zeolite ABW-type LiZnAsO4·H2O by HSE06 → electronic dielectric constant 2.53, real part of the refractive index 1.59, optical birefringence 0.034, optical reflectivity at photon energies below E_g 0.052, electronic polarizability 9.32 Å³ per formula unit
Ca2CoHfO6 (P2_1/c) by r2SCAN+U and PBEsol+U → static dielectric constant 24.1
brownmillerite-type Ca2Al2O5 by r²SCAN (remark: signs depend on the cell's orientation) → second-order nonlinear coefficient d33 0.41 pm/V, second-order nonlinear coefficient d32 -0.22 pm/V, second-order nonlinear coefficient d31 -0.16 pm/V
Tl6TeO12 (R-3) by r²SCAN → F_vib including zero-point energy at 50 K 54 meV atom⁻¹, F_vib including zero-point energy at 100 K 51 meV atom⁻¹, F_vib including zero-point energy at 200 K 38 meV atom⁻¹, F_vib including zero-point energy at 298 K 16 meV atom⁻¹, F_vib including zero-point energy at 600 K -90 meV atom⁻¹, F_vib including zero-point energy at 1000 K -287 meV atom⁻¹
Ba3BP3O12 (Ibca), at 300 K by r²SCAN → phononic part of the thermal conductivity 0.87 W m⁻¹ K⁻¹, lattice contribution to thermal conductivity in the isotopically pure limit 0.88 W m⁻¹ K⁻¹, κ_lat (grain size 100 nm) 0.82 W m⁻¹ K⁻¹, lattice component of thermal diffusivity 0.48 mm²/s, volumetric heat capacity at constant volume 1.82 MJ/(m³ K), heat-capacity-weighted anharmonic linewidth-to-frequency ratio in percent 4.5
Rb2NaGaF6 (Fm-3m) by r²SCAN → mean onsite force constant of the rubidium atoms 47 N/m, mean onsite force constant of the sodium atoms 62 N/m, mean onsite force constant of the gallium atoms 371 N/m, mean onsite force constant of the fluorine atoms 105 N/m
NaAlP2S6 (Fdd2), at 600 K by r²SCAN → phonon frequency below which 50% of the heat is carried for a grain size of 100 nm 44 cm⁻¹, phonon frequency below which 90% of the heat is carried for a grain size of 100 nm 107 cm⁻¹
MnGeO4 (Cmmm), at 600 K by r2SCAN+U → phononic part of the thermal conductivity 20 W m⁻¹ K⁻¹, lattice contribution to thermal conductivity in the isotopically pure limit 20 W m⁻¹ K⁻¹, κ_lat (grain size 100 nm) 14 W m⁻¹ K⁻¹, lattice component of thermal diffusivity 5.1 mm²/s, volumetric heat capacity at constant volume 3.99 MJ/(m³ K), heat-capacity-weighted anharmonic linewidth-to-frequency ratio in percent 1.9